DFT (PBE) predicts that monoclinic Si4CGe3 (#6) (ε_[001] = +2.4%, uniaxial) has a longest distance from C to its first shell of neighbours of 2.225 Å and a mean transverse strain of -0.336 %.
DFT (PBEsol) gives orthorhombic Pb3C2Ge (#36) a longest distance from C to its first shell of neighbours of 2.360 Å.
DFT (PBEsol) gives orthorhombic Ti2Nb2CN3 (#47) (ε_[010] = -1%, uniaxial) a longest distance from C to its first shell of neighbours of 2.137 Å and a mean transverse strain of 0.174 %.
DFT (PBEsol) gives orthorhombic TaNb2CN2 (#71) (ε_[010] = +1.5%, uniaxial) a longest distance from C to its first shell of neighbours of 2.232 Å and a mean transverse strain of -0.225 %.
DFT (PBEsol) predicts that Ti2Hf3Nb2C7 (Imm2) (-0.75% biaxial strain in the (001) plane) has a longest distance from C to its first shell of neighbours of 2.291 Å and a strain normal to the (001) plane of 0.416 %.
DFT (r2SCAN) gives monoclinic TiTaC2 (#12) (ε_[001] = +0.75%, uniaxial) a longest distance from C to its first shell of neighbours of 2.249 Å and a mean transverse strain of -0.153 %.
DFT (PBEsol) predicts that monoclinic Si3C2Ge (#8) (-0.8% (001) biaxial strain) has a longest distance from C to its first shell of neighbours of 2.109 Å and a strain normal to the (001) plane of 0.571 %.
DFT (PBEsol) gives monoclinic SrC2N2Se2 (#15) (ε_[001] = -1.2%, uniaxial) a longest distance from C to its first shell of neighbours of 1.188 Å and a mean transverse strain of 0.261 %.